Simulation summary

15R-zinc sulphide, boron substituting for zinc (site 3 of 5), 20% B-doped
functional: r²SCAN
remark: doubtful: the moment doesn't fit the electron count, so bands are partly filled on this k-mesh
total spin moment per cell: 0.625 Bohr magnetons
max. atomic spin moment m$_s$: 0.268 Bohr magnetons

ZrTiN (space group #65), neutral zirconium vacancy, 24 atoms per supercell, pure elements as reference
functional: PET-MAD-S 1.6 (machine-learned potential)
E$_{form}$: 3.88 eV

K2MgH2F2 (space group I4/mmm)
functional: GGA-PBE
remark: doubtful
hole effective mass (harmonic mean over directions): 2.577 m_0

Sc$_4$AlInN$_6$ (space group #12)
functional: LDA
computed E$_{gap}$: 0.84 eV

NbMoS$_4$ (space group #31)
functional: GGA-PBEsol
average DOS within approximately ±0.4 eV of the Fermi level: 0.593 states/eV per atom

CoNiSi$_4$(1 0 0) surface (space group #12), 12.4 Å slab
functional: LDA
average DOS within approximately ±0.2 eV of the Fermi level: 0.274 states/eV per atom

HfTaNb$_2$N$_4$(11-20) surface (space group #156), 6.0 Å slab
functional: GGA-PBE
mean NN distance: 2.080 Å
separation of the film's two opposite outermost atomic planes: 4.588 Å
minimum interatomic distance: 1.994 Å

Al$_4$PAs$_3$ (space group #25), neutral arsenic-on-aluminum antisite defect (next to 4 As), 32 atoms per supercell, pure elements as reference
functional: PET-OMat-S (machine-learned potential)
E$_{form}$: 2.15 eV

aluminum (Al), (3 1 1) slab, 8.5 Å slab
functional: GGA-PBEsol
mean NN distance: 2.754 Å
separation of the film's two opposite outermost atomic planes: 7.185 Å
minimum interatomic distance: 2.753 Å

SiO2, (001) film, about 9 Å thick, with Se for the outermost O
functional: GGA-PBE
VBM depth below vacuum: 6.46 eV

Sc3Al2N5 (space group Immm), (010) surface, 8.9 Å film
functional: GGA-PBE
mean NN distance: 2.118 Å
separation of the film's two opposite outermost atomic planes: 6.707 Å
minimum interatomic distance: 2.048 Å

SnSi3 (space group Pmn21)
functional: LDA
computed largest E$_g$ near the Fermi energy: 0.219 eV
computed HOMO-LUMO energy gap ΔE$_{HL}$: 0.219 eV

Li$_9$Al$_4$(1 1 0) surface (space group #2), 4.3 Å slab
functional: GGA-PBEsol
work function Φ: 3.01 eV

Zr3TiO8 (space group I-42m), neutral O interstitial, 24-atom cell
functional: PBE+U
computed largest E$_g$ near the Fermi energy: 3.386 eV
computed HOMO-LUMO energy gap ΔE$_{HL}$: 3.386 eV

WMoS$_2$Se$_2$ (space group #156), neutral molybdenum vacancy, cell size N$_{atoms}$ = 24
functional: optB86b-vdW
remark: doubtful: the moment doesn't fit the electron count, so bands are partly filled on this k-mesh
computed HOMO-LUMO energy gap ΔE$_{HL}$: 0.000 eV

GaAl$_5$P$_5$As (space group #8)
functional: GFN1-xTB (tight binding)
Hill shear modulus: 36.67 GPa
isotropic Young's modulus in the Voigt–Reuss–Hill (VRH) scheme: 93.37 GPa

Ag$_4$Br$_3$Cl (space group #221)
functional: HSE06
remark: doubtful: it includes the strain energy of another functional's geometry
mixing energy relative to AgCl and AgBr in the Fm-3m structure: 3.515 meV atom⁻¹

SnSi$_2$ (space group #156), antimony substituting for tin (site 1 of 2), 25% Sb-doped
functional: LAK
computed HOMO-LUMO energy gap ΔE$_{HL}$: 0.000 eV

InB$_2$Al$_3$P$_6$ (space group #8)
functional: rSCAN
electron effective mass: 0.35 m_0

Hg$_2$STe (space group #160)
functional: LDA
average DOS within approximately ±0.2 eV of the Fermi level: 0.087 states/eV per atom

Mg3HgSTe3 (space group P3m1), (11-20) surface, 4.5 Å film
functional: GGA-PBEsol
VBM depth below vacuum: 5.69 eV

InBSb$_2$(11-20) surface (space group #156), 4.0 Å slab
functional: GGA-PBEsol
surface energy per unit area: 0.27 J m⁻²

γ-TiCu(1 0 0) surface, 9.4 Å slab
functional: r²SCAN
surface energy per unit area: 2.26 J m⁻²

AuBi$_2$, (111) slab, film thickness ~8 Å
functional: GGA-PBE
unit-cell parameter a: 5.007 Å
mean NN distance: 3.037 Å
distance between the outermost atomic planes: 6.000 Å

AlCu(11-20) surface (space group #166), 9.6 Å slab
functional: LDA
work function Φ: 4.29 eV

HfZrTi$_2$O$_8$ (space group #6), phosphorus substituting for oxygen (site 3 of 8), site fraction 1/16
functional: GGA-PBE
total spin moment per cell: 1.001 Bohr magnetons
max. atomic spin moment m$_s$: 0.349 Bohr magnetons

fcc Ir (space group Fm-3m), (001) surface, 11.6 Å film
functional: AM05
remark: doubtful: it includes the strain energy of another functional's geometry
surface energy per unit area: 3.22 J m⁻²

Al$_2$AsSb (space group #156), tellurium substituting for arsenic, site fraction 1/9
functional: GGA-PBE
unit-cell parameter a: 4.264 Å
c-axis lattice parameter: 6.925 Å
average distance from the dopant site to its 4 nearest neighbors: 2.785 Å
volumetric strain based on volume per atom: 2.009 %

Ag$_2$CuSn(1 0 0) surface (space group #59), 7.1 Å slab
functional: GGA-PBE
surface energy per unit area: 0.64 J m⁻²

CuOsO$_3$ (space group #167)
functional: GGA-PBE
average DOS within approximately ±0.4 eV of the Fermi level: 0.706 states/eV per atom

lead(II) iodide (PbI$_2$) (space group #64), atomically thin sheet, 4 ML
functional: rSCAN
electron affinity (EA): 3.78 eV

CsHg2 (space group Fd-3m), Rb substituting for Cs, 1 in 8
functional: r²SCAN
remark: doubtful
average DOS within approximately ±0.4 eV of the Fermi level: 0.699 states/eV per atom